Simulation summary

* NbN in P-6m2, dissolved Ni, rich limits set by the pure elements or spontaneous vacancies, ignoring other compounds: PBEsol on r²SCAN geometries (remark: not checked against measurements) equilibrium interstitial diffusion activation energy Q in the Nb-rich limit, measured from its lowest-energy site 6.19 eV, equilibrium interstitial diffusion activation energy Q in the N-rich limit, measured from its lowest-energy site 8.85 eV
* hexagonal MoP in P-6m2, no. 187, W in solid solution, rich limits set by the pure elements or spontaneous vacancies, ignoring other compounds: RPBE on r²SCAN geometries (remark: not checked against measurements; this route is in doubt) equilibrium interstitial diffusion activation energy Q in the Mo-rich limit, measured from its lowest-energy site 7.77 eV, equilibrium interstitial diffusion activation energy Q in the P-rich limit, measured from its lowest-energy site 9.03 eV
* tetragonal Nb4N3 in I4/mmm, no. 139, Ti in solid solution, rich limits set by the pure elements or spontaneous vacancies, ignoring other compounds: optB86b-vdW on r²SCAN geometries (remark: not checked against measurements) equilibrium interstitial diffusion activation energy Q in the Nb-rich limit, measured from its lowest-energy site 8.51 eV, equilibrium interstitial diffusion activation energy Q in the N-rich limit, measured from its lowest-energy site 10.52 eV
* cubic WN in Pm-3m, no. 221, K in solid solution, rich limits set by the pure elements or spontaneous vacancies, ignoring other compounds: DFT-r2SCAN (remark: not checked against measurements) equilibrium interstitial diffusion activation energy Q in the W-rich limit, measured from its lowest-energy site 3.44 eV, equilibrium interstitial diffusion activation energy Q in the N-rich limit, measured from its lowest-energy site 3.44 eV
* orthorhombic Ni2Si in Pnma, no. 62, Al in solid solution, rich limits set by the pure elements or spontaneous vacancies, ignoring other compounds: PBEsol on r²SCAN geometries (remark: not checked against measurements) equilibrium interstitial diffusion activation energy Q in the Ni-rich limit, measured from its lowest-energy site 6.08 eV, equilibrium interstitial diffusion activation energy Q in the Si-rich limit, measured from its lowest-energy site 4.46 eV
* Ta4N5 in I4/m, dissolved V, rich limits set by the pure elements or spontaneous vacancies, ignoring other compounds: DFT-r2SCAN (remark: not checked against measurements) equilibrium interstitial diffusion activation energy Q in the Ta-rich limit, measured from its lowest-energy site 5.22 eV, equilibrium interstitial diffusion activation energy Q in the N-rich limit, measured from its lowest-energy site 7.18 eV
* cubic TaC in Fm-3m, no. 225, Cd in solid solution, rich limits set by the pure elements or spontaneous vacancies, ignoring other compounds: PBEsol on r²SCAN geometries (remark: not checked against measurements) equilibrium interstitial diffusion activation energy Q in the Ta-rich limit, measured from its lowest-energy site 10.58 eV, equilibrium interstitial diffusion activation energy Q in the C-rich limit, measured from its lowest-energy site 11.01 eV
* Ni3Si in Pm-3m, dissolved Ru, rich limits set by the pure elements or spontaneous vacancies, ignoring other compounds: optB86b-vdW on r²SCAN geometries (remark: not checked against measurements; this route is in doubt) equilibrium interstitial diffusion activation energy Q in the Ni-rich limit, measured from its lowest-energy site 4.21 eV, equilibrium interstitial diffusion activation energy Q in the Si-rich limit, measured from its lowest-energy site 4.81 eV
* orthorhombic RhSi in Pnma, no. 62, Li in solid solution, rich limits set by the pure elements or spontaneous vacancies, ignoring other compounds: DFT-r2SCAN (remark: not checked against measurements) equilibrium interstitial diffusion activation energy Q in the Rh-rich limit, measured from its lowest-energy site 2.26 eV, equilibrium interstitial diffusion activation energy Q in the Si-rich limit, measured from its lowest-energy site 2.22 eV
* WSi2 in I4/mmm, dissolved Fe, rich limits set by the pure elements or spontaneous vacancies, ignoring other compounds: PBEsol on r²SCAN geometries (remark: not checked against measurements; may not be converged with the cell's size; this route is in doubt) equilibrium interstitial diffusion activation energy Q in the W-rich limit, measured from its lowest-energy site 5.22 eV, equilibrium interstitial diffusion activation energy Q in the Si-rich limit, measured from its lowest-energy site 6.56 eV
* orthorhombic TiSi2 in Cmcm, no. 63, Os in solid solution, rich limits set by the pure elements or spontaneous vacancies, ignoring other compounds: optB86b-vdW on r²SCAN geometries (remark: not checked against measurements) equilibrium interstitial diffusion activation energy Q in the Ti-rich limit, measured from its lowest-energy site 5.16 eV, equilibrium interstitial diffusion activation energy Q in the Si-rich limit, measured from its lowest-energy site 4.31 eV
* cubic ZrC in Fm-3m, no. 225, Zn in solid solution, rich limits set by the pure elements or spontaneous vacancies, ignoring other compounds: optB86b-vdW on r²SCAN geometries (remark: not checked against measurements) equilibrium interstitial diffusion activation energy Q in the Zr-rich limit, measured from its lowest-energy site 5.34 eV, equilibrium interstitial diffusion activation energy Q in the C-rich limit, measured from its lowest-energy site 4.16 eV
* tetragonal MoSi2 in I4/mmm, no. 139, Fe in solid solution, rich limits set by the pure elements or spontaneous vacancies, ignoring other compounds: PBEsol on r²SCAN geometries (remark: not checked against measurements; may not be converged with the cell's size; this route is in doubt) equilibrium interstitial diffusion activation energy Q in the Mo-rich limit, measured from its lowest-energy site 4.59 eV, equilibrium interstitial diffusion activation energy Q in the Si-rich limit, measured from its lowest-energy site 6.39 eV